According to r²SCAN+rVV10, Pb$_{5}$Ti$_{6}$SnO$_{18}$ [P4mm] has a D$_{calc}$ of 7.48 g/cc, an E$_{hull}$ (compound itself excluded from the hull) of 22 meV atom⁻¹ and an E$_{coh}$ per atom of 5.91 eV per atom.

According to r²SCAN, Zr4NiSi4 [C2/m] has a computed E$_{gap}$ of 0.00 eV.